DFT results

freestanding (-111)-oriented monoclinic HfO<sub>2</sub> (P21/c) thin film with a thickness of 6 cation layers, clean surfaces, 2 La substituting for Hf and 1 O vacancy per 44 Å² cell, dopants in the central layers | r²SCAN+rVV10 (remark: not checked against measurements) | E<sub>sol</sub> (from h-La<sub>2</sub>O<sub>3</sub>, releasing m-HfO<sub>2</sub>) 1.098 eV per La | magnitude of the dopant-induced change in the vacuum potential step across the slab 0.36 eV
a free-standing (101) film of 6 cation layers cut from tetragonal (P42/nmc) ZrO2, indexed on a 3.6 × 3.6 × 5.2 Å cell, bare, doped with 2 La for Zr and 1 O vacancy per 45 Å² cell, dopants in the second cation layer | r²SCAN+rVV10 (remark: not checked against measurements; the doped film is only metastable) | E<sub>sol</sub> (from h-La<sub>2</sub>O<sub>3</sub>, releasing m-ZrO<sub>2</sub>) -0.267 eV per La | change in the vacuum level difference across the slab relative to the undoped slab (surface closer to the dopants minus surface farther away) -1.24 eV
a free-standing (101) film of 6 cation layers cut from tetragonal (P42/nmc) Hf0.5Zr0.5O2, indexed on a 3.6 × 3.6 × 5.2 Å cell, Hf and Zr in alternate planes, bare, doped with 1 La for Hf and 1 interstitial H per 45 Å² cell, dopants in the second cation layer | PBEsol on r²SCAN+rVV10 geometries (remark: not checked against measurements; the doped film is only metastable) | doping reaction energy (reactants: H<sub>2</sub>O and hexagonal La<sub>2</sub>O<sub>3</sub>, by-product: monoclinic HfO<sub>2</sub>) -0.325 eV per La | change in the vacuum level difference across the slab relative to the undoped slab (surface closer to the dopants minus surface farther away) 0.02 eV